Calculated properties

compound & symmetry & system & theory & DMFT magnetic-ion character of the band-edge states (lesser of the two edge values, 0 if there is no gap or a broad band defines it) [%] \\
\hline
NiPd2Cu & P4/nmm & double counting: fixed, kelvin: 600 & PBEsol+DMFT at 600 K with a fixed double counting & 0.0 \\
Sr$_{3}$Fe$_{2}$SiO$_{8}$ & Pmc2$_{1}$ & double counting: following, kelvin: 600 & PBEsol+DMFT at 600 K & 40 \\